{"compound": "CsAuMgTe2", "space_group": "Cmme", "system": "+1.5% biaxial strain in the (010) plane", "method": "DFT-r2SCAN", "atomic volume [A^3/atom]": 37.0}